First-principles data

| compound | symmetry | system | theory | remark | result |
|---|---|---|---|---|---|
| trigonal Cu₂HfP₂ | P3̄m1 | (0001) biaxial strain, ε_∥ = -1.5%, ε_⊥ = 0 | PET-OMAD-S (machine-learned potential) | without LO-TO splitting | highest Γ-point phonon frequency 387 cm-1 |
| monoclinic AgCrP₂S₆ | P2/c | [001] axis strained uniaxially by -2.4% | rev-vdW-DF2 | not the ground state | direction-averaged hole mass m_h (harmonic mean) 1.829 m₀; largest on-site spin moment 2.783 μ_B; total energy per atom referenced to zero strain 3.638 meV/atom; longitudinal stress in uniaxial tension (+) or compression (−) -2.352 GPa |
| monoclinic Y₆ScInN₈ | P2/m | - | evGW@r²SCAN | - | calculated bandgap 1.19 eV |
| tetragonal La₂PdZnAs₂O₂ | P4̄m2 | - | WC | - | volume per atom 18.2 A^3/atom |